First-principles data

When a surface Mo atom (bonded to 2 O and 10 Mo, and to O of the adsorbate; 1.0 Å below the adsorbate-free surface's top heavy atom) beside reacted Hf(OtBu)4 (split into C12H27HfO3 (on O) and C4H9O (on Mo)) on p(2×1)-O/Mo(110) (0.5 ML, threefold hollow) (coverage 0.55 per nm²) is calculated with RPBE ΔSCF on r2SCAN+rVV10 geometries (remark: its lab check passed, but had no case like this; other products may be lower), the Mo 3d5/2 BE (vs. E_F, one-point calibration to experiment) is 228.41 eV and the Mo 3d5/2 BE shift from the substrate signal is 0.52 eV.